Calculated properties

HSE06 predicts that Al₅Ag₃PtIr (space group P4mm) (remark: doubtful: it includes the strain energy of another functional's geometry) has an enthalpy of formation of -0.45 eV per atom.
LDA predicts that Co₂RuTa (space group I4/mmm) (remark: doubtful: it includes the strain energy of another functional's geometry) has an enthalpy of formation of -0.20 eV per atom.
r2SCAN+rVV10 gives CrHf₅N₆ (space group C2/m) (remark: not the ground state) a density of states N(E) averaged over approximately EF ± 0.4 eV of 0.327 states/eV per atom, a spin polarisation in the vicinity of the Fermi level of 9.62 % and a largest atomic spin magnetic moment of 2.364 μ_B.
HSE12s predicts that Sc₂Mg₂O₅ (space group P6₃/mmc) has an average electron effective mass of 0.77 m_e.
PBEsol gives SnCoIrV (space group F4̄3m) (at the lattice parameters of MnIrCoSn) a density of states N(E) averaged over approximately EF ± 0.2 eV of 0.989 states/eV per atom, a Fermi velocity averaged over the Fermi surface of 1.583 10⁵ m/s, a spin polarisation in the vicinity of the Fermi level of 36.55 % and a largest atomic spin magnetic moment of 1.362 μ_B.
HSE06 predicts that Al₂GaZr (space group P4/mmm) has a theoretical energy gap of 0.00 eV.
HSE06 gives lanthanum monosilicate (space group C2/c) ((001) in-plane biaxial strain of -1.5%) a theoretical smallest valence-to-conduction band gap at the same k-point of 5.592 eV and a directional harmonic mean hole mass ⟨1/mh*⟩⁻¹ of 2.168 m_e.
r2SCAN gives PdSiTe (space group Pca2₁) (+3% (100) biaxial strain, out-of-plane dimension fixed) a theoretical energy gap of 0.00 eV.